Computed values

1. Cs2Pd9Pt4Rh2Te30 in #8: r2SCAN+rVV10 ρ 8.04 g/cc, decomposition energy ΔE_d (compound minus competing phases) 27 meV atom⁻¹, energy of cohesion 3.69 eV atom⁻¹, density of states at the Fermi level 0.37 per eV per atom
2. Ba4Hf2MoO10 in I4/mmm, no spin: r2SCAN ρ 7.55 g/cc, energy of cohesion 6.47 eV atom⁻¹
3. Mn8Pd15BeGe8 in F-43m: a learned potential, on a structure that the potential relaxed and DFT didn't V_MLIP (MLIP-relaxed geometry, not DFT-relaxed) 14.44 Å3/atom, MLIP formation energy (MLIP-relaxed structure, no DFT relaxation) -0.427 eV atom⁻¹, MLIP energy above competing phases (MLIP-relaxed structure, no DFT relaxation) 70 meV atom⁻¹
4. CsScTe2 in #122: r2SCAN ρ 3.91 g/cc, energy of cohesion 3.66 eV atom⁻¹
5. L12 Fe3Ga in #221: r2SCAN ρ 8.17 g/cc, decomposition energy ΔE_d (compound minus competing phases) -28 meV atom⁻¹, energy of cohesion 4.33 eV atom⁻¹, density of states at the Fermi level 0.38 per eV per atom
6. Tl4Ca8MnTa10NbO39 in #1: r2SCAN+U computed electronic band gap 2.5 eV
7. Ti4Pt13Au3 in #164: r2SCAN magnetization M 0.0 μB/atom
8. Hg3Zn3Se4S2 in #113: DD-r2SCANH with spin-orbit coupling E_g^dir − E_g (DD-r2SCANH) 0.00 eV
9. Au2Al3Pb in P-3m1: PBEsol heat of formation -0.3 eV atom⁻¹
10. LiMg15Al2Te18 in #2: HSE06 computed band-gap energy (incl. SOC) 2.82 eV
11. TiSeS in #62: PBEsol cell volume per atom 20 Å3/atom
12. Mo3Re2C in P4132: r2SCAN heat of formation 0.0 eV atom⁻¹
13. CaPb2Bi2 in #166: r2SCAN heat of formation -0.4 eV atom⁻¹
14. Ti4RuO10 in P42/mnm: r2SCAN ρ 4.78 g/cc, decomposition energy ΔE_d (compound minus competing phases) 40 meV atom⁻¹, energy of cohesion 6.42 eV atom⁻¹
15. KHf2N3 in #139: PBEsol heat of formation -1.5 eV atom⁻¹
16. RuIr3B2 in #194: a learned potential, on a structure that the potential relaxed and DFT didn't V_MLIP (MLIP-relaxed geometry, not DFT-relaxed) 11.51 Å3/atom, MLIP formation energy (MLIP-relaxed structure, no DFT relaxation) -0.156 eV atom⁻¹, MLIP energy above competing phases (MLIP-relaxed structure, no DFT relaxation) 36 meV atom⁻¹
17. CsTa16C8P4O2Se6 in P-6m2: r2SCAN magnetization M 0.0 μB/atom
18. Nb2O3(SO4)2 in #155: r2SCAN+rVV10 magnetization M 0.0 μB/atom
19. BaPa2Re2N8 in #51: r2SCAN+rVV10 (remark: the magnetic order is undecided) maximum magnetic moment on an individual atom 0.14 μ_B, magnetization 0.00 T, spin polarization ratio at the Fermi energy (absolute value) 0.00 %, energy advantage of parallel spin alignment over the best alternative arrangement -0.1 meV per magnetic atom
20. ordered Zn2In0.75Ga1.25O5 in #1: DD-RSH-CAM with spin-orbit coupling computed electronic band gap 4.2 eV
21. LiCu2SbS4 in #121: the study of doping limits (r2SCAN, against HSE06's band edges) E_pin(p-type) − E_VBM -0.49 eV, n-type doping limit below the conduction band minimum 0.18 eV
22. ScTi2Mo2Ru2 in #166: r2SCAN bulk modulus B 198 GPa
23. ordered AlSb0.5As0.5 in #31: HSE06 computed electronic band gap 1.4 eV
24. La3NTe3(011) in #62: r2SCAN+rVV10 γ_surf 0.7 J m⁻²
25. K9Ni5Sn5O19 in #1: r2SCAN+U heat of formation -1.7 eV atom⁻¹
26. lead hafnium oxide in #62: r2SCAN bulk modulus B 72 GPa [experiment: PbHfO3 (orthorhombic perovskite, Pbam): bulk modulus = 142 GPa]
27. La3BeCN2 in #123: r2SCAN cell volume per atom 18 Å3/atom
28. Hf3C(0001) in #166: r2SCAN γ_surf 1.9 J m⁻²
29. Li12Mo6O23Se in P1: G₀W₀@r2SCAN, before the exciton computed G₀W₀ quasiparticle gap (excitonic effects neglected) 5.62 eV
30. Mn2SbTe in #187: r2SCAN cell volume per atom 23 Å3/atom
31. CrZr31O15N33 in P1: r2SCAN (remark: the magnetic order is undecided) maximum magnetic moment on an individual atom 0.88 μ_B
32. HoScOs4 in P63mc, (0001) surface: r2SCAN γ_surf 2.5 J m⁻²